DFT results

Task: estimate the mBEEF result for Co₂FeIr₄Mn (Pmmm, #47) (1/1 SL).
Answer: magnetization M 1.09 μ_B/atom

Task: estimate the vdW-DF2 result for Au₄LaSn₄Sr (P4mm, #99) (1/1 SL) (remark: doubtful: it includes the strain energy of another functional's geometry).
Answer: ΔE_f -0.34 eV/atom